monoclinic Sc2OSe2 [#12] / DD-RSH-CAM with spin-orbit coupling / theoretical excess of the least direct gap over the band gap by DD-RSH-CAM: 0.58 eV